Simulation summary

CsK2BiO3 (P213) / HSE / theoretical band gap 4.6 eV
Sr2Al2S5 (P41212) / HSE / theoretical band gap 4.4 eV
Pb2HfO6 (P42/mnm) / HSE / theoretical band gap 2.2 eV
Ac4Sb3F3 (R-3m) / r²SCAN / theoretical band gap 0.5 eV
Y2Pd2O5 (P42/m) / r²SCAN / theoretical band gap 1.6 eV
KLa2AsSe2 (P-3m1) / HSE / theoretical band gap 1.5 eV
Sr2SF2 (P-3m1) / HSE / theoretical band gap 4.3 eV
Sr3AlHO4 (I4/mcm) / HSE / theoretical band gap 6.1 eV
MgSn2O3 (Pnma) / HSE / theoretical band gap 1.6 eV
KSr4P2I3 (R-3m) / HSE / theoretical band gap 2.5 eV
RaHfS3 (Pnma) / HSE / theoretical band gap 1.8 eV
CuSc5O8 (C2) / HSE / theoretical band gap 3.9 eV
Mg3NiSi4P8 (C2) / HSE / theoretical band gap 1.3 eV
stannite-type Cu2ZnSnSe4 / HSE / theoretical band gap 0.7 eV; vs experiment: Cu2ZnSnSe4 (kesterite): band gap = 1.0 eV (direct)
Ir2Si3Te3 (R-3) / HSE / theoretical band gap 1.5 eV
AuSc15O16(SeO3)8 (P1) / HSE / theoretical band gap 3.8 eV
Pb8Zr6TaMoO24 (R3) / HSE / theoretical band gap 1.9 eV
RbCdAs (P213) / r²SCAN / theoretical band gap 0.7 eV
BaAgHgAlS4 (I-4) / HSE / theoretical band gap 1.2 eV
CsLiO (Pnma) / G0W0 with spin-orbit coupling / theoretical band gap 4.4 eV
Hg2SnSe4 (I-4) / HSE / theoretical band gap 1.0 eV
Y2RhIrW2O12 (Pc) / HSE / theoretical band gap 2.1 eV
BaNb2O4 (Pbcn) / HSE / theoretical band gap 1.4 eV
Ag4CrF7 (P21) / HSE / theoretical band gap 2.7 eV